Simulation summary

We ran transition-state theory on PBEsol with r²SCAN+rVV10's prefactor on a single W atom adsorbed on Cu(110) at a biaxial strain of −3% (remark: not checked against measurements; the adatom is metastable, as it's lower once it enters or rearranges the surface; the adatom is partly embedded, or the surface buckles under it; the prefactor is assumed, and may be tenfold off) and found that its single-path rate of place exchange between adatom and surface atom at 25 °C is 1.2e+10 s⁻¹, its single-path rate of place exchange between adatom and surface atom at 100 °C is 4.3e+10 s⁻¹ and its single-path rate of place exchange between adatom and surface atom at 250 °C is 1.8e+11 s⁻¹.